First-principles data

Compound & Space group & System & Theory & Remark & Result \\
\hline
trigonal HgCd$_2$S$_2$Se & P3m1, no. 156 & - & PBEsol & - & lowest optical phonon frequency at Γ (imaginary shown as negative) 25.39 cm-1 \\
orthorhombic La$_3$FeAl$_2$O$_9$ & Cmmm, no. 65 & +1.6% uniaxial deformation along [010] & PBEsol & doubtful & energy relative to the unstrained structure 2.620 meV/atom; uniaxial stress σ (positive in tension) 4.776 GPa \\
SrRuTeO6 & P312 & - & PBEsol & - & volume per atom 14 Å3/atom \\
CaInAsSe & R3m & - & LAK & doubtful: it includes the strain energy of another functional's geometry & heat of formation -1.1 eV/atom \\
PbSn4Se5 & C2/m & -1.2% biaxial strain in the (001) plane & SevenNet-l3i5 (machine-learned potential) & - & volume per atom 28 Å3/atom \\
tetragonal Ta$_5$Hf$_4$Ni & P4/mmm, no. 123 & - & PET-OMat-S (machine-learned potential) & - & heat of formation 0.1 eV/atom \\
cubic LaAgZn$_2$ & Fm$\bar{3}$m, no. 225 & - & r²SCAN & - & 589 nm reflectivity 62.34 %; refractive index at 589 nm 2.542; extinction coefficient κ (λ = 589 nm) 3.802; refractive index at 193 nm 1.325; extinction coefficient κ (λ = 193 nm) 2.289 \\
Ir2CoPdSi2 & P3m1 & - & PET-OMat-S (machine-learned potential) & - & heat of formation -0.4 eV/atom \\
monoclinic ordered W$_{0.5}$Mo$_{0.5}$Se$_2$ & Pm, no. 6 & - & HSE06+D3 & - & density 8.140 g cm⁻³; average nearest-neighbor distance 2.509 Å; cell parameter a 6.538 Å; lattice parameter b 13.13 Å; lattice parameter c 6.537 Å; lattice angle β of the conventional cell 120.0 degrees \\
tetragonal TiRh$_4$Zn$_2$Ge & P4/mmm, no. 123 & P4/mmm-type order, 100% pairs of dissimilar atoms & vdW-DF-cx & - & average DOS within approximately ±0.4 eV of the Fermi level 0.349 states/eV per atom \\
TiAu6In & C2/m & - & r²SCAN & - & volume per atom 18 Å3/atom \\
orthorhombic platinum monoboride & Cmcm, no. 63 & using the NiB cell parameters & PBEsol & - & calculated E$_{gap}$ 0.0 eV \\
rhombohedral GaAl$_3$BAs$_5$ & R3m, no. 160 & R3m-type order, 14% pairs of dissimilar atoms & PET-MAD-S 1.6+D3(BJ) (machine-learned potential) & - & volume per atom 21 Å3/atom \\
LuGeSi & Cmcm & - & HISS & - & average DOS within approximately ±0.2 eV of the Fermi level 0.300 states/eV per atom \\
tetragonal In$_2$BiP & P$\bar{4}$m2, no. 115 & - & SevenNet-0+D3(BJ) (machine-learned potential) & doubtful: it relaxed to a cell whose proportions differ from the given one's by over 8% & compression modulus 41 GPa \\
CaV2O6 & C2/m & +1.2% biaxial strain in the (001) plane & PBEsol+DMFT & - & highest long-lived on-site d-electron moment in the paramagnetic (PM) phase 0.018 μ_B; largest instantaneous d-shell moment m$_{inst}$ 1.464 μ_B \\